Calculated properties

## (0001) surface of β-Si<sub>3</sub>N<sub>4</sub> bearing 6.0 NH<sub>2</sub> and 6.0 NH per square nanometer, band of the N-H stretch of hydrogen-bonded NH2 bonded to Hf and Si (one mode per cell) at the reacting site before the step N-HfCl3* + N2H4 → N-HfCl2(NHNH2)* + HCl (earlier: HfCl4 binds at N-H and loses Cl as HCl), 1.5 nm² cell
r2SCAN+rVV10 results
remark: such values missed their lab check in r2SCAN+rVV10
harmonic wavenumber: 3320 cm-1
harmonic wavenumber with D in place of H: 2412 cm-1

## α-Al<sub>2</sub>O<sub>3</sub>(0001) (hydroxylated, bridging OH: 15.3 nm⁻²), band of the antisymmetric Al-O stretch of O bonded to two Al and Hf (mixed with the skeletal bend at Hf bonded to Cl and three O; 3 modes per cell) at the reacting site after the step O-H* + (O)2HfCl2* → (O)3HfCl* + HCl (earlier: HfCl4 binds at O-H and loses Cl as HCl, then the grafted group loses Cl as HCl to another O-H), 1.4 nm² cell
DFT (PBEsol) results
remark: such values missed their lab check in r2SCAN+rVV10; the product may have lower forms; less sure, as it couples to atoms that were held
harmonic wavenumber (intensity-weighted mean): 619 cm-1